Simulation summary

Task: estimate the HSE06 hybrid DFT result for Cs2Co2PaO6 [#11].
Answer: calculated band-gap energy 2.4 eV

Q: What does HSE06 hybrid DFT give for Cu3AsS4 [#215]?
A: The calculated band-gap energy is 0.0 eV.
In experiments on Cu3AsS4 (phase not stated), the band gap is 1.24 eV (298 K).

Q: What does r2SCAN meta-GGA give for PaRuGa2 [#11]?
A: The calculated band-gap energy is 0.0 eV.

Q: What does HSE06 hybrid DFT give for MnSnF4 [C2/c]?
A: The calculated band-gap energy is 4.0 eV.

Q: What does HSE06 hybrid DFT give for BaSrRuO4 [#107]?
A: The calculated band-gap energy is 0.0 eV.

Task: estimate the r2SCAN meta-GGA result for Ni5GeP [P4/mmm].
Answer: calculated band-gap energy 0.0 eV

Task: estimate the HSE06 hybrid DFT result for SrNi2S3 [#92].
Answer: calculated band-gap energy 2.1 eV

Task: estimate the r2SCAN meta-GGA result for CaAg4In [#216].
Answer: calculated band-gap energy 0.0 eV

Q: What does HSE06 hybrid DFT give for NaBa3NbO6 [#167]?
A: The calculated band-gap energy is 4.6 eV.

Task: estimate the HSE06 hybrid DFT result for NiPtF6 [#225].
Answer: calculated band-gap energy 3.8 eV

Q: What does r2SCAN meta-GGA give for Ba3ZrF10 [#63]?
A: The calculated band-gap energy is 6.7 eV.

Q: What does HSE06 hybrid DFT give for HfZrGeC [#187]?
A: The calculated band-gap energy is 0.0 eV.

Q: What does HSE06 hybrid DFT give for KBeAcF6 [#11]?
A: The calculated band-gap energy is 9.2 eV.

Task: estimate the r2SCAN+U+rVV10 result for NiAl2Br8 [#15].
Answer: calculated band-gap energy 2.6 eV

Task: estimate the HSE06 hybrid DFT result for Cs2UBr4F2 [#12].
Answer: calculated band-gap energy 3.5 eV

Task: estimate the HSE06 hybrid DFT result for Cm3AsS2 [#71].
Answer: calculated band-gap energy 0.0 eV

Q: What does HSE06 hybrid DFT give for Mg2CdTeSe2 [Cmc21]?
A: The calculated band-gap energy is 2.8 eV.

Task: estimate the HSE06 hybrid DFT result for YbTaF7 [#11].
Answer: calculated band-gap energy 1.6 eV

Task: estimate the HSE06 hybrid DFT result for SrInI3 [Cmcm].
Answer: calculated band-gap energy 3.5 eV

Q: What does HSE06 hybrid DFT give for K2Cu5Te5 [Cmcm]?
A: The calculated band-gap energy is 0.0 eV.

Task: estimate the HSE06 hybrid DFT result for PbHfGeO5 [#15].
Answer: calculated band-gap energy 4.3 eV

Task: estimate the HSE06 hybrid DFT result for CuAl5Te8 [#216].
Answer: calculated band-gap energy 0.8 eV

Q: What does HSE06 hybrid DFT give for wurtzite LaN?
A: The calculated band-gap energy is 2.1 eV.

Q: What does r2SCAN meta-GGA give for Cu6TiTaS8 [#115]?
A: The calculated band-gap energy is 0.0 eV.